| Formula | Symmetry | Method | Mean atomic volume [Å^3/atom] |
|---|---|---|---|
| Fe<sub>2</sub>YGeP | I4mm | r2SCAN | 15.6 |